## tetragonal BiGa2S4 [P4/nnc], Ga vacancy, site 4d at 0.25 0.75 0
r2SCAN with HSE06 band edges results
remark: further charges may be stable
(3+/+) charge transition level above the VBM: 0.54 eV
(3+/+) charge transition level below the CBM: 2.76 eV
(+/-) charge transition level above the VBM: 0.86 eV
(+/-) charge transition level below the CBM: 2.44 eV
(-/3-) charge transition level above the VBM: 1.52 eV
(-/3-) charge transition level below the CBM: 1.78 eV

## α-aluminum oxide [R-3c], N atom occupying an O lattice site adjacent to the O vacancy
HSE06 results
total magnetic moment in charge state +4: 1 μB
total magnetic moment in charge state +3: 0 μB
total magnetic moment in charge state +2: 1 μB
total magnetic moment in charge state +1: 0 μB
total magnetic moment in charge state 0: 1 μB
total magnetic moment in charge state -1: 0 μB

## cubic YSc3O6 [Ia-3], Mg atom occupying an Y lattice site, in the growth that favours it most
r2SCAN with HSE06 band edges results
formation energy at the VBM for charge state +1: 1.40 eV
formation energy at the VBM for charge state 0: 1.61 eV
formation energy at the VBM for charge state -1: 2.52 eV

## tetragonal Zr8Sn [I4/mmm], (1 0 1) surface, a half-occupied layer of Zr termination above Zr2Sn
r2SCAN results
WF: 3.65 eV

## rhombohedral ordered Ga0.5Al1.5O3 [R-3], neutral Ga vacancy, Ga-rich
r2SCAN results
formation energy: 9.87 eV

## HgCdTeSe [R3m], interstitial H
r2SCAN+rVV10 with HSE06 band edges results
(+/0) charge transition level above the VBM: 0.40 eV
(+/0) charge transition level below the CBM: 0.00 eV

## Cu6Zn3Sn3Se4S8 [Cm], (010) surface, ending in Zn3Sn3Se4S2 over Cu6S6
r2SCAN results
WF: 5.40 eV

## Zn3InGaO6 [R3m], (01-15) surface, ending in 2 O over ZnGa and, on the other side, ending in 2 O over 2 Zn
r2SCAN results
surface energy averaged over both terminations: 1.45 J/m2
mean direction-averaged surface stress (tensile positive): 1.4 N/m

## hexagonal ThNiIn [P-62m], (10-10) surface, a half-occupied layer of ThNiIn termination above In
r2SCAN results
shift of the outer Ni atoms toward the vacuum, relative to the slab midplane: -0.46 Å
shift of the outer Th atoms toward the vacuum, relative to the slab midplane: -0.27 Å
shift of the outer In atoms toward the vacuum, relative to the slab midplane: 0.16 Å

## hafnon (hafnium silicate), B atom occupying a Si lattice site adjacent to a Si-on-Hf antisite defect
PBE0 results
remark: the host may rearrange around B_Si–Si_Hf(+2)
E_bind (B_{Si}⁺ + Si_{Hf}⁺ -> (B_{Si}–Si_{Hf})²⁺, positive means attraction): 1.21 eV

## orthorhombic Bi2Se2S [Pnma], native S interstitial
r2SCAN+rVV10 with HSE06 band edges results
(2+/0) charge transition level above the VBM: 0.54 eV
(2+/0) charge transition level below the CBM: 1.00 eV
(0/2-) charge transition level above the VBM: 1.36 eV
(0/2-) charge transition level below the CBM: 0.18 eV

## alpha-quartz SiO2 [P3221], vacancy of O next to a vacancy of Si
HSE06 results
remark: v_O–v_Si(-4) may not be converged; shallow levels aren't counted
most negative stable charge state: -4 e

## trigonal BaTiRuO6 [P312], (0001) surface, a half-occupied layer of Ba termination above 3 O, from the bulk band edges
HSE06 results
E_vac − E_CBM: 3.06 eV

## cubic barium fluoride [Fm-3m], native Ba interstitial
HSE06 results
remark: further charges may be stable
(2+/+) charge transition level above the VBM: 7.18 eV
(2+/+) charge transition level below the CBM: 1.59 eV
(+/0) charge transition level above the VBM: 7.68 eV
(+/0) charge transition level below the CBM: 1.09 eV

## trigonal manganese diselenide (MnSe2) [P-3m1]
r2SCAN+rVV10 results
layer thickness between outermost atomic planes: 2.80 Å
lattice strain on going from bulk to free-standing monolayer: -1.2 %
layer-to-layer distance in the crystal: 5.64 Å
closest atomic contact between neighboring layers: 3.53 Å

## cubic ErNi4Au [F-43m], (1 0 0) surface, a half-occupied layer of Au termination above 2 Ni
r2SCAN results
remark: 4f moments left out
atom-projected moment m of the Ni atoms closest to the surface: 0.53 μB

## marcasite ruthenium diphosphide, (0 1 0) surface, P termination above Ru, from the bulk band edges
HSE06 results
E_vac − E_CBM: 5.09 eV

## PdGeS3 [C2/m], Pd on Ge's site
r2SCAN+rVV10 with HSE06 band edges results
E_ZPL (hole capture, initial charge -1): 1.13 eV
lattice reorganization energy λ (h⁺ capture, initial q = -1): 0.20 eV
average phonon energy for hole capture in charge state -1: 26 meV
Huang–Rhys factor (lower bound) for hole capture in the -1 charge state: 7.6
classical hole capture barrier (q = -1): 1.11 eV
peak emission energy Eem for hole capture at charge -1 (if radiative): 0.94 eV

## CdGaSbS [R3m], Ga vacancy, in the growth that favours it most
r2SCAN+rVV10 with HSE06 band edges results
remark: further charges may be stable
formation energy at the VBM for charge state +1: 2.70 eV
formation energy at the VBM for charge state 0: 2.26 eV
formation energy at the VBM for charge state -1: 2.29 eV
formation energy at the VBM for charge state -2: 2.96 eV
formation energy at the VBM for charge state -3: 4.01 eV

## ZrO2 [P21/c], Be migration by the interstitial mechanism, monoclinic, charge +2
HSE06 results
migration barrier along [0 0 1]: 0.57 eV

## orthorhombic YAsTe [Pnma], (1 0 1) surface, YTe termination above Te
r2SCAN+rVV10 results
shift of the outer Y atoms toward the vacuum, relative to the slab midplane: -0.36 Å
shift of the outer Te atoms toward the vacuum, relative to the slab midplane: 0.14 Å

## Y2MgZn4 [C2/m], (001) surface, ending in half a plane of Mg over Y
r2SCAN results
shift of the outer Mg atoms toward the vacuum, relative to the slab midplane: 0.01 Å

## diamond cubic Si [Fd-3m], Ru on Si's site, in the growth that favours it most
r2SCAN with HSE06 band edges results
remark: further charges may be stable
formation energy at the VBM for charge state 0: 2.64 eV
formation energy at the VBM for charge state -1: 3.81 eV
formation energy at the VBM for charge state -2: 5.37 eV

## InMo6Te6 [C2/m]
r2SCAN+rVV10 results
calculated monolayer band gap: 0.00 eV